Calculated properties

[r2SCAN+U] HgNiPt3O8 in R-3m: volume = 13.2 Å³/atom
[HSE06] ordered Ba3.5Sr0.5Pb3TiO12 in R3: volume = 14.6 Å³/atom
[r²SCAN] BaLaSiO3N in P212121: volume = 14.8 Å³/atom
[HSEsol] NaMg16Zn15HTe31 in Cm: volume = 30.7 Å³/atom
[r²SCAN] HgIr2Se4 in P2/m: volume = 24.6 Å³/atom
[r²SCAN] AuMo2N3 in P-6m2: volume = 11.3 Å³/atom
[r²SCAN] PtAlSi in F-43m: volume = 16.2 Å³/atom
[HSE06] Sc13NbGe7Se7 in R3: volume = 20.6 Å³/atom
[r²SCAN] AgPSF2 in P21/c: volume = 18.1 Å³/atom
[HSE06+D3] Cd2(OH)SCl in R-3m: volume = 16.5 Å³/atom
[r²SCAN] Li2MgZn2Sn2S8 in P-4: volume = 22.2 Å³/atom
[r2SCAN+rVV10] Na21Sr2O(CN2)11(NH2) in P1: volume = 12.9 Å³/atom
[r²SCAN] ScHf3Ti5 in P-62m: volume = 19.6 Å³/atom
[r2SCAN+U] AlTi3O8 in Pmmn: volume = 11.1 Å³/atom
[r2SCAN+rVV10] CsLa3Te4 in R-3m: volume = 38.0 Å³/atom
[r²SCAN] Ca3TeO6 in P-31c: volume = 14.4 Å³/atom
[r2SCAN+rVV10] BaMgIr in P4/nmm: volume = 24.8 Å³/atom
[r²SCAN] Mn3Co in P4/mmm: volume = 12.9 Å³/atom
[r²SCAN] Sm4Ni6Si6I in P-4m2: volume = 18.2 Å³/atom
[r2SCAN+rVV10] Ac2GaN3 in Pnma: volume = 16.7 Å³/atom
[r²SCAN] Ni17Rh2O20 in P-1: volume = 9.3 Å³/atom
[r²SCAN] Ta2FeAl3 in P63/mmc: volume = 14.8 Å³/atom
[HSE06] BAs3O6 in P-1: volume = 19.1 Å³/atom
[r²SCAN] SrGeTe2 in R-3m: volume = 32.4 Å³/atom